When VAlO3 (R32) (under biaxial strain of +1% in the (0001) plane) is calculated with GGA-PBEsol, the out-of-plane strain normal to (0001) is -0.848 %.

We ran GGA-PBEsol on GaAlPAs (P3m1) (under biaxial strain of -0.5% in the (0001) plane) and found that its out-of-plane strain normal to (0001) is 0.229 %.

We ran GGA-PBEsol on Ni6AuCu2Sn3 (P-3m1) (under biaxial strain of +1% in the (0001) plane) and found that its out-of-plane strain normal to (0001) is -0.695 %.

We ran GGA-PBEsol on Cd4HgTe5 (R3m) (under biaxial strain of +1.6% in the (0001) plane) and found that its out-of-plane strain normal to (0001) is -1.311 %.